Simulation summary

At the rev-vdW-DF2 level, the reaction Al(N(CH3)2)(acac)* → Al(N(CH3)2)* + acac* on Al-terminated θ-CuAl2(001) (acac: acetylacetonate) (remark: DFT didn't follow the whole path) shows an Al-O bond length in the transition state (breaking bond) of 3.13 Å, a magnitude of the imaginary vibrational wavenumber at the saddle point, slab kept rigid of 34 cm^-1, a net atomic Bader charges summed over the adsorbate in the transition state of -2.62 e and a ZPE correction to the forward barrier of -0.04 eV.
At the rev-vdW-DF2 level, the surface reaction Al(N(CH₃)₂)2(acac)(ads) → Al(N(CH₃)₂)2(ads) + acac(ads) on Al/Sc-terminated Al₃Sc(111) (acac: acetylacetonate) (remark: DFT didn't follow the whole path) shows an Al-O bond length in the transition state (breaking bond) of 3.05 Å, a magnitude of the imaginary vibrational wavenumber at the saddle point, slab kept rigid of 67 cm^-1, a net atomic Bader charges summed over the adsorbate in the transition state of -2.54 e and a ZPE correction to the forward barrier of -0.02 eV.
At the rev-vdW-DF2 level, Al–ligand bond cleavage on Al-terminated Al₃Ti(110) (Al(CH₃CH(CH₃)O)Cl* → AlCl* + CH₃CH(CH₃)O*) (remark: the saddle has no imaginary mode on a rigid slab) shows an Al-O bond length in the transition state (breaking bond) of 3.48 Å, a net atomic Bader charges summed over the adsorbate in the transition state of -1.32 e and a ZPE correction to the forward barrier of -0.03 eV.
According to rev-vdW-DF2, the formation of surface-bound Al(CH₃)₂ and acac fragments from Al(acac)(CH₃)₂ adsorbed on the Al/Ir-terminated (110) facet of IrAl (acac: acetylacetonate) (remark: the saddle has no imaginary mode on a rigid slab; the barrier may be far too high, as the path may not begin at the reactant's lowest pose; DFT didn't follow the whole path) has an Al-O bond length in the transition state (breaking bond) of 2.60 Å, a net atomic Bader charges summed over the adsorbate in the transition state of -0.57 e and a ZPE correction to the forward barrier of -0.07 eV.
According to rev-vdW-DF2, the surface reaction Al(CH₃CH(CH₂)CH₃)2(acac)(ads) → Al(CH₃CH(CH₂)CH₃)2(ads) + acac(ads) on Al/Co-terminated CoAl(110) (acac: acetylacetonate) (remark: the program warned about an electronic state; DFT didn't follow the whole path) has an Al-O bond length in the transition state (breaking bond) of 1.90 Å, a magnitude of the imaginary vibrational wavenumber at the saddle point, slab kept rigid of 64 cm^-1, a net atomic Bader charges summed over the adsorbate in the transition state of -1.32 e and a ZPE correction to the forward barrier of -0.06 eV.